Simulation summary

| crystal | space group | system | functional | result |
|---|---|---|---|---|
| ordered Cs0.5Rb0.5O | C2 | C2 order with 62% unlike pairs | SevenNet-l3i5 (machine-learned potential) | Voigt–Reuss–Hill shear modulus 10.32 GPa; isotropic Young's modulus in the Voigt–Reuss–Hill (VRH) scheme 27.12 GPa; highest phonon frequency at q = 0 for the cell used in the calculation 763.2 cm⁻¹; relative energy vs. C2/c ordering 0.466 meV/atom; Poisson's ratio from the Hill-averaged bulk and shear moduli 0.313; longitudinal sound velocity vl (polycrystalline) 3.016 km s⁻¹ |
| B2 PtAl | Pm-3m | - | PET-OMat-S (machine-learned potential) | Voigt–Reuss–Hill shear modulus 31.22 GPa; isotropic Young's modulus in the Voigt–Reuss–Hill (VRH) scheme 88.59 GPa; C11 191.5 GPa; C12 176.7 GPa; C44 72.55 GPa; Poisson's ratio from the Hill-averaged bulk and shear moduli 0.419 |
| Ga5N3P2 | R3m | - | SevenNet-l3i5 (machine-learned potential) | Voigt–Reuss–Hill shear modulus 43.33 GPa; isotropic Young's modulus in the Voigt–Reuss–Hill (VRH) scheme 113.7 GPa; C11 140.7 GPa; C12 59.34 GPa; C13 75.12 GPa; C33 236.9 GPa |
| Ta2V2CrRh | P-1 | - | PET-OMat-S (machine-learned potential) | Voigt–Reuss–Hill shear modulus 79.60 GPa; isotropic Young's modulus in the Voigt–Reuss–Hill (VRH) scheme 211.8 GPa; highest phonon frequency at q = 0 for the cell used in the calculation 289.4 cm⁻¹; relative energy vs. Amm2 ordering 22.16 meV/atom; Poisson's ratio from the Hill-averaged bulk and shear moduli 0.330; longitudinal sound velocity vl (polycrystalline) 5.234 km s⁻¹ |
| Ge8H24N6NiO4 | P-1 | - | rVV10 | Voigt–Reuss–Hill shear modulus 4.65 GPa; isotropic Young's modulus in the Voigt–Reuss–Hill (VRH) scheme 12.19 GPa; largest on-site spin moment 1.467 μ_B; Poisson's ratio from the Hill-averaged bulk and shear moduli 0.311 |
| Mg2InSbO6 | R3 | - | optPBE-vdW | Voigt–Reuss–Hill shear modulus 78.01 GPa; isotropic Young's modulus in the Voigt–Reuss–Hill (VRH) scheme 198.9 GPa; C11 265.4 GPa; C12 107.2 GPa; C13 86.44 GPa |
| PtTl2F6 | P-3m1 | - | LDA | Voigt–Reuss–Hill shear modulus 16.58 GPa; isotropic Young's modulus in the Voigt–Reuss–Hill (VRH) scheme 45.26 GPa; C11 80.25 GPa; C12 47.93 GPa; C13 45.24 GPa |
| ordered CdS0.625Se0.125Te0.25 | P2/m | - | MACE-MPA-0 (machine-learned potential) | Voigt–Reuss–Hill shear modulus 23.66 GPa; isotropic Young's modulus in the Voigt–Reuss–Hill (VRH) scheme 62.37 GPa; Poisson's ratio from the Hill-averaged bulk and shear moduli 0.318; longitudinal sound velocity vl (polycrystalline) 3.768 km s⁻¹; polycrystalline transverse sound velocity 1.945 km s⁻¹; Debye temperature from elastic constants 227.5 K |
| V5Ga2C3 | R-3m | - | PET-OMat-S (machine-learned potential) | Voigt–Reuss–Hill shear modulus 123.4 GPa; isotropic Young's modulus in the Voigt–Reuss–Hill (VRH) scheme 299.0 GPa; C11 325.0 GPa; C12 77.12 GPa; C13 115.3 GPa; C33 288.1 GPa |
| Zr2Ti2Ru3N7 | R3m | - | PET-OMat-S (machine-learned potential) | Voigt–Reuss–Hill shear modulus 123.4 GPa; isotropic Young's modulus in the Voigt–Reuss–Hill (VRH) scheme 320.2 GPa; C11 454.2 GPa; C12 182.6 GPa; C13 194.5 GPa; C33 339.4 GPa |
| Ca3SnF2 | Cmcm | - | SevenNet-l3i5 (machine-learned potential) | Voigt–Reuss–Hill shear modulus 18.55 GPa; isotropic Young's modulus in the Voigt–Reuss–Hill (VRH) scheme 48.74 GPa; Poisson's ratio from the Hill-averaged bulk and shear moduli 0.314; longitudinal sound velocity vl (polycrystalline) 4.522 km s⁻¹; polycrystalline transverse sound velocity 2.357 km s⁻¹; Debye temperature from elastic constants 276.3 K |
| stannic sulfide | R-3m | - | r2SCAN+rVV10 | Voigt–Reuss–Hill shear modulus 22.89 GPa; isotropic Young's modulus in the Voigt–Reuss–Hill (VRH) scheme 56.61 GPa; C11 135.4 GPa; C12 35.70 GPa; C13 11.37 GPa |
| BaTiP2 | Cmcm | - | MACE-MPA-0+D3(BJ) (machine-learned potential) | Voigt–Reuss–Hill shear modulus 9.37 GPa; isotropic Young's modulus in the Voigt–Reuss–Hill (VRH) scheme 26.66 GPa; Poisson's ratio from the Hill-averaged bulk and shear moduli 0.422; longitudinal sound velocity vl (polycrystalline) 3.946 km s⁻¹; polycrystalline transverse sound velocity 1.446 km s⁻¹; Debye temperature from elastic constants 172.2 K |
| Co2Pt5Ni5 | C2/m | - | EAM (force field) | Voigt–Reuss–Hill shear modulus 56.44 GPa; isotropic Young's modulus in the Voigt–Reuss–Hill (VRH) scheme 155.3 GPa; Poisson's ratio from the Hill-averaged bulk and shear moduli 0.376; longitudinal sound velocity vl (polycrystalline) 4.266 km s⁻¹; polycrystalline transverse sound velocity 1.903 km s⁻¹; Debye temperature from elastic constants 276.8 K |
| Cs2CdPb | Cmcm | - | SG4 | Voigt–Reuss–Hill shear modulus 4.84 GPa; isotropic Young's modulus in the Voigt–Reuss–Hill (VRH) scheme 12.60 GPa; Poisson's ratio from the Hill-averaged bulk and shear moduli 0.302; longitudinal sound velocity vl (polycrystalline) 1.794 km s⁻¹; polycrystalline transverse sound velocity 0.955 km s⁻¹ |
| MgZnIn4Se8 | R3m | - | PET-OMat-S (machine-learned potential) | Voigt–Reuss–Hill shear modulus 12.95 GPa; isotropic Young's modulus in the Voigt–Reuss–Hill (VRH) scheme 35.75 GPa; C11 84.27 GPa; C12 39.13 GPa; C13 29.07 GPa; C33 84.39 GPa |